Computed values

Q: What does AM05 give for MgZnZrTiN4 in P2/m (remark: doubtful: it includes the strain energy of another functional's geometry)?
A: The energy of mixing from Mg2ZrTiN4 and Zn2ZrTiN4 in the P2/m structure is -9.239 meV/atom.